DFT results

Crystal, Symmetry, Theory, Magnetization M [Bohr magnetons per atom]
RbScCl2F2, P4/mmm, r²SCAN, 0.0
cubic LiRh, "Pm3̄m, cubic", GGA-PBE, 0.0
tetragonal Li₂Ca, "I4/mmm, tetragonal", r²SCAN, 0.0
tetragonal Ag₂NiF₄, "I4/mmm, tetragonal", r2SCAN+rVV10, 0.0
MgPH2Br, Pmm2, r²SCAN, 0.0
CsZrF5, Imma, r²SCAN, 0.0
hexagonal K₂PoO₃, "P6₃, hexagonal", r²SCAN, 0.0
orthorhombic CaB₂O₄ (calcium metaborate), "Ama2, orthorhombic", r²SCAN, 0.0
KAs, P212121, r2SCAN+rVV10, 0.0
orthorhombic CsRuSe₂, "Fddd, orthorhombic", r²SCAN, 0.0
Ti4CoBi2, I4/mcm, GGA-PBE, 0.0
Mg4Au2P3, R-3m, r²SCAN, 0.0
Na2ICl3, C2/m, r²SCAN, 0.0
triclinic MoRe₂Se₄, "P1̄, triclinic", r2SCAN+rVV10, 0.0
tetragonal K₂NaSb, "P4/nmm, tetragonal", r2SCAN+rVV10, 0.0
hexagonal RbAgSe, "P6₃/mmc, hexagonal", r2SCAN+rVV10, 0.0
monoclinic Rb₃LiBe₄As₄, "Cm, monoclinic", r2SCAN+rVV10, 0.0
CoGe, P6/mmm, r²SCAN, 0.0
Li2Pd2Sn, R-3m, r²SCAN, 0.0
orthorhombic ScRhSi₂, "Cmcm, orthorhombic", r²SCAN, 0.0
1T-nickel ditelluride, -, GGA-PBE, 0.0
hexagonal InTaS₂, "P6̄m2, hexagonal", GGA-PBE, 0.0
rhombohedral La₂NiFeO₆, "R3̄, rhombohedral", r²SCAN, 0.1
trigonal NaBiF₄ (sodium bismuth fluoride), "P3, trigonal", r²SCAN, 0.0
orthorhombic RuP (ruthenium monophosphide), "Pnma, orthorhombic", r²SCAN, 0.0
hexagonal In₂GaAlO₆, "P6̄m2, hexagonal", r²SCAN, 0.0
cubic PaHfRh₂, "Fm3̄m, cubic", r²SCAN, 0.2
cubic CsRbBr₂, "Fm3̄m, cubic", r2SCAN+rVV10, 0.0
K4ZnAs2, R-3m, r2SCAN+rVV10, 0.0
Sc7Pb3, I4/mmm, r²SCAN, 0.0
monoclinic ThP₂O₇ (thorium pyrophosphate), "P2₁/m, monoclinic", r2SCAN+rVV10, 0.0
Ir3Be5, Cmmm, GGA-PBE, 0.0